Simulation summary

Within a collision-limit estimate on ωB97M-V//PBE0-D3(BJ), the gas-phase reaction GaMe2(NEtMe) → GaMe2 + NEtMe (remark: not checked against measurements) is found to have a log10 of an upper bound on the high-pressure rate constant in s⁻¹ (200 °C) of -16.8, a log10 of an upper bound on the high-pressure rate constant in s⁻¹ (300 °C) of -10.4 and a log10 of an upper bound on the high-pressure rate constant in s⁻¹ (400 °C) of -6.0. gaseous MoCl3(PMe3) (name: trichloro(trimethylphosphine)molybdenum) was studied in r²SCAN-D4//ωB97X-D3(BJ) (remark: a ground state's spin is unsure), where its electronic energy of the doublet relative to the quartet equals 0.14 eV. The point defect C_La in hexagonal La2O3 (#164) (charge +3, spin 1, about C1 symmetry, nucleus: La with 7 O at 2.32 to 2.70 Å, 2.7 Å from the atom with the most spin) was studied in DD-PBE0 on HSE06 geometries (remark: a lower, rearranged state exists; not fully relaxed), where its net spin on the atom (in its Voronoi cell) equals 0.012 electrons. Within ωB97X-D3(BJ), gaseous SiCl2(OEt)⁺ (singlet, cation of: dichloro(ethoxo)silicon) is found to have a Hirshfeld charge on the Si atom of 0.69 e, a Hirshfeld charge on each Cl atom of 0.11 e and a Hirshfeld charge on the ethoxo ligand of 0.10 e.